Calculated properties

crystal, symmetry, functional, volume [Å3/atom]
Sc2PdRh, P4/mmm, r2SCAN, 17
AuBiAs, P213, r2SCAN, 24